First-principles data

PBE0@PBE run on Sb4SSe3Te2 in P1, neutral Se vacancy (site 3 of 3), 30-atom cell finished: calculated largest energy gap near the Fermi level = 1.447 eV, calculated highest occupied to lowest unoccupied eigenvalue gap = 1.447 eV
DFT-LDA run on altaite (PbTe) finished: calculated largest energy gap near the Fermi level = 0.598 eV, calculated highest occupied to lowest unoccupied eigenvalue gap = 0.598 eV [observed: band gap = 0.3 eV (298 K)]
r²SCAN run on Hg6S5I in P1, no. 1, dopants on nearby sites finished: calculated largest energy gap near the Fermi level = 1.860 eV, calculated highest occupied to lowest unoccupied eigenvalue gap = 1.860 eV
r2SCAN+D3(BJ) run on W2S3Se in Pmm2, no. 25, Cr_W defect (site 3 of 4), 1 in every 8 substituted finished: calculated largest energy gap near the Fermi level = 0.569 eV, calculated highest occupied to lowest unoccupied eigenvalue gap = 0.569 eV
PBE0 run on Al4Se3S in P3m1, no. 156, Fe_Al defect (site 2 of 4), 1 in every 16 substituted (remark: doubtful) finished: calculated largest energy gap near the Fermi level = 1.451 eV, total magnetic moment per cell = 3 μB
GGA-PBEsol run on cubic SrTiO3, neutral V_Sr defect, 40 atoms per supercell finished: calculated largest energy gap near the Fermi level = 2.003 eV, calculated highest occupied to lowest unoccupied eigenvalue gap = 0.000 eV [observed: undoped SrTiO3 (Pm-3m): band gap = 3.2 eV (bulk)]
HSE06@PBE run on Ge3SiO8 in C2, no. 5, neutral V_O defect (site 4 of 4), 24 atoms per supercell finished: calculated largest energy gap near the Fermi level = 5.194 eV, calculated highest occupied to lowest unoccupied eigenvalue gap = 5.194 eV
HSEsol run on BaSr4O5 in Immm, neutral O vacancy (site 3 of 3), 30-atom cell finished: calculated largest energy gap near the Fermi level = 2.934 eV, calculated highest occupied to lowest unoccupied eigenvalue gap = 0.435 eV, total magnetic moment per cell = 0.014 μB, maximum spin magnetic moment on a single atom = 0.000 μB
GGA-PBE run on Ga3As2P in I-4m2, no. 119, Ge_As defect, 1 in every 10 substituted finished: calculated largest energy gap near the Fermi level = 0.545 eV, calculated highest occupied to lowest unoccupied eigenvalue gap = 0.000 eV
r2SCAN+D3(BJ) run on tetragonal LiH2N, neutral V_Li defect (4-fold site), 32 atoms per supercell finished: calculated largest energy gap near the Fermi level = 3.582 eV, calculated highest occupied to lowest unoccupied eigenvalue gap = 0.000 eV
r²SCAN run on α-Ge3N4 finished: calculated largest energy gap near the Fermi level = 2.785 eV, calculated highest occupied to lowest unoccupied eigenvalue gap = 2.785 eV
GGA-PBE run on Sc2In2AlN5 in R3m, no. 160, Sn_In defect (site 2 of 2), Sn doping level: 25% (remark: doubtful) finished: calculated largest energy gap near the Fermi level = 0.357 eV